DFT results

PBE predicts that Si replacing As (site 5 of 6) in GaB5As6 in Cm, no. 8 (1 out of 18) has a substitution energy E_sub of 0.12 eV. PBEsol gives the (001) surface of CrB-type BaPb in Cmcm (14.4 Å film) a surface energy γ of 0.53 J/m².